{"formula": "2H-aluminum phosphide (10-10)", "case": "thickness t = 16.7 Å", "xc": "HSE06@PBE", "ionization potential [eV]": 6.2}
{"formula": "GaAs (gallium arsenide)", "case": "(110) slab, thickness t = 4.1 Å", "xc": "DFT-PBE", "ionization potential [eV]": 5.2, "experiment": "ionisation energy = 5.47 eV ((110) face, 300 K, photoelectric threshold)"}